Formula  Symmetry  System  Functional  Remark  Electron effective mass [m_e]
Cd2MgSe2Te  Imm2  -  r2SCAN meta-GGA  -  0.14
Sn2K4Ge2As2SbP  Cm  superlattice, 1/1 stacking  GGA-PBEsol  doubtful: the gap is so narrow that the bands may be inverted  0.16